Calculated properties

tetragonal Ni$_4$ZrTi$_2$Sb$_4$ (I$\bar{4}$2m), applied [100]–[001] shear of +3%
functional: HSE
avg. NN distance r$_{NN}$: 2.506 Å
smallest first-neighbour distance of zirconium: 2.537 Å
longest center-to-vertex distance in the Zr coordination polyhedron: 2.570 Å

2H-VS$_2$ (P6$_3$/mmc)
functional: BEEF-vdW
frequency of the lowest Γ-point optical mode (negative values denote imaginary frequencies): 23.32 cm⁻¹

monoclinic Mo$_4$SSe$_5$Te$_2$ (Pm)
functional: HSE
computed band gap: 1.09 eV

monoclinic Zn$_4$S$_2$SeTe (Cm)
functional: LDA
average electron effective mass: 0.12 m0

tetragonal YSe$_2$ (P4/nmm)
functional: GGA-PBEsol
density of states N(E) averaged over approximately E$_F$ ± 0.4 eV: 0.163 states/eV per atom

rhombohedral VCu$_3$O$_3$Te (R3m)
functional: HSE
computed lowest direct bandgap: 2.941 eV

trigonal AlAgSe$_2$ (P3m1), uniaxial strain ∥ [1$\bar{1}$00]: -1.5%
functional: HSE
avg. transverse strain ε$_T$: 0.404 %

rhombohedral Zn$_2$CdMg$_2$Se$_5$ (R3m), biaxially strained by +1% in the (0001) plane
functional: GGA-PBEsol
strain energy per atom: 1.480 meV/atom
mean biaxial stress (tension positive): 0.942 GPa